Simulation summary

Task: estimate the RPBE//r2SCAN+rVV10 result for the etch step (*O)3GeF + H2O(g) → (*O)2GeF(OH) + *OH (H2O breaking the Ge-O back bond; Ge in place of the reacting Si atom) on α-cristobalite SiO2(101) at a single-silanol coverage of 4.9 groups/nm² (computational cell spanning 1.63 nm² in the surface plane) (remark: not checked against measurements).
Answer: adsorption energy before reaction (negative if bound) -0.35 eV, reaction energy (from the separated reactants to the product) 0.32 eV and reaction energy (from the separated reactants to the product, at the best site found) 0.15 eV